DFT results

Within optB88-vdW, MgTi2W [P4/mmm, no. 123] is found to have a density of states N(E) averaged over approximately E_F ± 0.2 eV of 1.067 states/eV per atom and an average Fermi velocity of 2.573 10⁵ m/s.